Computed values

With DFT-PBEsol, we obtain for rhombohedral LaCrO3 (-1.5% biaxial strain in the (10-10) plane) (remark: doubtful) a conduction-band effective mass of 0.83 mₑ.
Calculations on TiNi2Al (Fm-3m) with TM yield a mean atomic volume of 12.4 Å³/atom.
Calculations on PdIn (Pm-3m) (+1.5% biaxial strain in the (111) plane) with DFT-r2SCAN (remark: doubtful) yield a strain energy Es of 4.187 meV/atom.
With DFT-HSE06, we obtain for NaBeAs (P63/mmc) (+2% biaxial strain in the (10-10) plane) a calculated band-gap energy of 1.90 eV.
With CAM-B3LYP, we obtain for orthorhombic Bi2S3 a calculated band-gap energy of 4.53 eV. Experiment gives it a band gap of 1.3 eV (298 K).
Calculations on SiC (P3m1) (+0.75% shear strain between [11-20] and [0001]) with MVS yield an absorption edge at α = 10 μm⁻¹ of 5.276 eV, a R at 589 nm of 19.42 %, a refractive index at 589 nm of 2.576, an extinction coefficient k at 589 nm of 0.000, a refractive index at 193 nm of 3.745 and an extinction coefficient k at 193 nm of 0.934. As measured, unstrained SiC (phase not stated) has a refractive index of 2.57 (at 2000 nm, 298 K).
Calculations on HfZrZnCuSn4 (Pmm2) with MACE-MPA-0 (machine-learned potential) yield a lowest Γ-point phonon frequency excluding acoustic modes (imaginary reported as negative) of 38.19 cm^-1.
Calculations on Ti4Mn2Ir4NiPtAl4 (I-42m) (on the lattice of Hf4Mn2Ir4NiPtAl4) with DFT-PBEsol yield a density of states within about 0.4 eV of the Fermi energy of 0.455 states/eV per atom.
Calculations on CoNiPt2 (Pmm2) with PET-OMat-S (machine-learned potential) yield a shear sound speed (polycrystalline) of 2.435 km/s and a Debye temperature from elastic constants of 340.4 K.
With DFT-r2SCAN, we obtain for RuB (Immm) a density of states within about 0.2 eV of the Fermi energy of 0.293 states/eV per atom, an average electron speed at the Fermi level of 6.523 10⁵ m/s, a Voigt–Reuss–Hill shear modulus of 157.8 GPa, a Hill-averaged Young's modulus of 403.9 GPa, a ν (Hill average) of 0.280 and a longitudinal acoustic velocity (polycrystalline average) of 7.546 km/s.
Calculations on BaGa4O7 (Pmn21) (+1% biaxial strain in the (001) plane) with DFT-r2SCAN yield a mean atomic volume of 14.5 Å³/atom.
Calculations on Au6CdBi (Pmm2) with DFT-HSE06 yield an E_form of -0.05 eV per atom.
Calculations on Eu2Pt6Si (C2/m) with DFT-PBEsol yield a mean Eu-site bond distance (CN = 17) of 3.247 Å.
Calculations on Ti2Ge2Te7 (C2/m) with DFT-PBEsol yield a density of states within about 0.4 eV of the Fermi energy of 0.569 states/eV per atom.
Calculations on AuGa3As2Se2 (P-4m2) with DFT-PBEsol yield a calculated band-gap energy of 0.00 eV.
Calculations on Rh3IrAl4 (P4/mmm) (at 5 GPa) with DFT-PBEsol yield a density of states within about 0.2 eV of the Fermi energy of 0.278 states/eV per atom.